## Ca4N2ClI (R-3m), -1.2% biaxial strain in the (11-20) plane
DFT-HSE06 results
lattice constant a: 3.701 angstrom
cell length c: 41.17 angstrom
theoretical density: 3.546 g cm⁻³
nearest-neighbor distance averaged over all atoms: 2.599 angstrom
distance from chlorine to the closest atom in its first coordination shell: 2.943 angstrom
distance from chlorine to the furthest atom in its first coordination sphere: 2.961 angstrom

## Mn3FeNi2 (P4/mmm)
DFT-r2SCAN results
lattice constant a: 2.859 angstrom
cell length c: 9.301 angstrom
theoretical density: 7.382 g cm⁻³
nearest-neighbor distance averaged over all atoms: 2.531 angstrom
distance from nickel to the closest atom in its first coordination shell: 2.509 angstrom
distance from nickel to the furthest atom in its first coordination sphere: 3.165 angstrom